Calculated properties

According to r2SCAN+rVV10 on rescaled rev-vdW-DF2 geometries, P in place of one Ir atom 0.7 Å below the stepped Ir(211) surface (remark: the same calculation in rev-vdW-DF2 missed its lab check on pure metals) has a formation energy of substitutional P at the Ir site relative to PH3(g) − 3/2 H2(g) and Ir(s) of -0.76 eV and a segregation energy ΔE_seg referenced to a like site 4.6 Å beneath the surface (negative values favour this site) of -2.06 eV.
According to RPBE on rescaled rev-vdW-DF2 geometries, Al in place of one Ti atom 4.2 Å below the TiN(100) surface (remark: the same calculation in rev-vdW-DF2 missed its lab check on pure metals) has a reaction energy ΔE for host + Al(s) → Al-substituted host + Ti(s) of 1.58 eV.
According to RPBE on rescaled rev-vdW-DF2 geometries, Ru/Si-terminated CsCl-type RuSi(110) with one Ru atom replaced by Ag at a depth of 0.2 Å (remark: the same calculation in rev-vdW-DF2 missed its lab check on pure metals) has a reaction energy ΔE for host + Ag(s) → Ag-substituted host + Ru(s) of 1.13 eV.
According to RPBE on rescaled rev-vdW-DF2 geometries, substitutional W on one Si site 1.9 Å below the Si-terminated TaSi2(10-12) surface (remark: the same calculation in rev-vdW-DF2 missed its lab check on pure metals) has a reaction energy ΔE for host + W(s) → W-substituted host + Si(s) of 2.00 eV and a segregation energy ΔE_seg referenced to a like site 4.2 Å beneath the surface (negative values favour this site) of -0.28 eV.
According to RPBE on rescaled rev-vdW-DF2 geometries, a single F-for-Ti substitution 1.0 Å deep in the Si-terminated C49-TiSi2(021) slab (axes a < c < b, F relaxes off the site) (remark: the same calculation in rev-vdW-DF2 missed its lab check on pure metals; the real surface would probably be partly covered by its own adatoms; metastable, as the impurity lies over 1 eV lower away from the site) has a formation energy of substitutional F on the Ti site relative to HF(g) − 1/2 H2(g) and Ti(s) of 2.96 eV and a segregation energy ΔE_seg referenced to a like site 4.5 Å beneath the surface (negative values favour this site) of -1.37 eV.
According to BEEF-vdW on rescaled rev-vdW-DF2 geometries, Ge in place of one Mo atom 4.6 Å below the Mo/Si-terminated tetragonal MoSi2(110) surface (remark: the same calculation in rev-vdW-DF2 missed its lab check on pure metals) has a reaction energy ΔE for host + Ge(s) → Ge-substituted host + Mo(s) of 5.08 eV.
According to r2SCAN+rVV10 on rescaled rev-vdW-DF2 geometries, Ti substituting for one Al atom in the top layer of Al/Ru-terminated RuAl(110) (remark: the same calculation in rev-vdW-DF2 missed its lab check on pure metals; the slab may have a lower magnetic state) has a reaction energy ΔE for host + Ti(s) → Ti-substituted host + Al(s) of -0.32 eV and a segregation energy ΔE_seg referenced to a like site 4.2 Å beneath the surface (negative values favour this site) of 0.35 eV.
At the r2SCAN+rVV10 on rescaled rev-vdW-DF2 geometries level, the Cu_Ni defect 0.2 Å beneath the Al/Ni-terminated (110) surface of NiAl (remark: the same calculation in rev-vdW-DF2 missed its lab check on pure metals) shows a ΔE for host + Cu(s) → host with Cu replacing one Ni + Ni(s, ferromagnetic) of 0.43 eV and a segregation energy ΔE_seg referenced to a like site 4.2 Å beneath the surface (negative values favour this site) of -0.39 eV.
According to BEEF-vdW on rescaled rev-vdW-DF2 geometries, Ag in place of one Al atom 2.2 Å below the Al/Ir-terminated IrAl(110) surface (remark: the same calculation in rev-vdW-DF2 missed its lab check on pure metals) has a reaction energy ΔE for host + Ag(s) → Ag-substituted host + Al(s) of 3.66 eV and a segregation energy ΔE_seg referenced to a like site 4.4 Å beneath the surface (negative values favour this site) of 0.26 eV.
According to RPBE on rescaled rev-vdW-DF2 geometries, molybdenum incorporated at one Si lattice site 0.5 Å beneath the Si-terminated (112) surface of WSi2 (tetragonal) (remark: the same calculation in rev-vdW-DF2 missed its lab check on pure metals) has a reaction energy ΔE for host + Mo(s) → Mo-substituted host + Si(s) of 1.31 eV and a segregation energy ΔE_seg referenced to a like site 4.4 Å beneath the surface (negative values favour this site) of -0.69 eV.
According to rev-vdW-DF2, Ta_W in W(100) (site depth 3.1 Å) (remark: this method missed its lab check on pure metals) has a reaction energy ΔE for host + Ta(s) → Ta-substituted host + W(s) of -0.43 eV and a segregation energy ΔE_seg referenced to a like site 4.6 Å beneath the surface (negative values favour this site) of -0.17 eV.
According to r2SCAN+rVV10 on rescaled rev-vdW-DF2 geometries, As substituting for one Rh atom in the first layer of the Rh(110) surface (remark: the same calculation in rev-vdW-DF2 missed its lab check on pure metals) has a formation energy of substitutional As at the Rh site relative to AsH3(g) − 3/2 H2(g) and Rh(s) of -2.95 eV and a segregation energy ΔE_seg referenced to a like site 5.2 Å beneath the surface (negative values favour this site) of -2.10 eV.